Computed values

Fr6OTe2 (P-3m1) by r2SCAN+rVV10 -> closest Fr–O contact distance 2.90 angstrom, closest Fr–Te contact distance 3.94 angstrom
Pd4AuIn (C2/m) by DFT (r2SCAN) -> L* 80, a* coordinate in CIELAB color space 2, CIELAB yellow-blue coordinate b* 5, C* value in CIELAB color space 5
Pt1 S1 Se1 (P2_1/m) by DFT (r2SCAN) -> r2SCAN E_g w/o SOC 0.37 eV
Ag1 Al1 Cu2 Se4 (I-42m) by DFT (r2SCAN) -> heat of formation -0.42 eV atom⁻¹